With PBEsol, we obtain for tetragonal Cd2Zn (I4/mmm) a density of states within about 0.2 eV of the Fermi level of 0.356 states/eV per atom and a mean Fermi velocity of 12.92 10⁵ m/s.

With optB88-vdW, we obtain for trigonal TaSn2S3Se3 (P3m1) (under an applied pressure of 1.5 GPa) a density of states within about 0.2 eV of the Fermi level of 0.275 states/eV per atom.

With r2SCAN, we obtain for monoclinic IrPd3Si4 (Pm) a density of states within about 0.2 eV of the Fermi level of 0.221 states/eV per atom.

With r²SCAN+rVV10, we obtain for hexagonal RuBr3 (P63/mcm) (-1.2% isotropic strain within the (0001) plane) a density of states within about 0.2 eV of the Fermi level of 0.694 states/eV per atom.